Task: estimate the r2SCAN+rVV10 result for 4H-SiC(0001), with one H on each top Si atom, after adsorbing 6.1 HCl per nm² (cell area 0.98 nm²) (remark: a rebuilt layer, which a real surface needn't reach; from a provisional projection; on the hexagonally stacked one of this polytype's two terraces).
Answer: average ICOHP of the intact Si–C back bonds before surface modification (lifted surface Si bonded to 2 added Cl) -7.02 eV and ⟨ICOHP⟩ of intact Si–C back bonds after modification (lifted surface Si carrying 2 added Cl) -7.06 eV